DFT results

When PtNiCu<sub>2</sub> (space group C2/m) is calculated with EAM (force field), the Voigt–Reuss–Hill shear modulus is 60.96 GPa, the Hill-averaged Young's modulus is 164.2 GPa, the Poisson's ratio (Voigt–Reuss–Hill average) is 0.347, the polycrystalline longitudinal sound velocity is 4.387 km/s, the transverse elastic wave velocity in the polycrystal is 2.125 km/s and the θ<sub>D</sub>^el is 313.1 K.
When MgZn4O5 (space group R-3m) is calculated with PBE, the c<sub>44</sub> is 57.01 GPa, the Poisson's ratio (Voigt–Reuss–Hill average) is 0.318, the polycrystalline longitudinal sound velocity is 6.478 km/s, the transverse elastic wave velocity in the polycrystal is 3.348 km/s and the θ<sub>D</sub>^el is 516.5 K.
When PdNiSi2 (space group Pmn21) (+1.8% shear strain between [001] and [100]) is calculated with PET-OMat-S (machine-learned potential), the strain energy is 1.173 meV/atom and the shearing stress (τ) is 1.501 GPa.
When In2Te5 (space group I4/m) is calculated with PBEsol (remark: without LO-TO splitting), the ω<sub>max</sub>(Γ) is 187 cm⁻¹.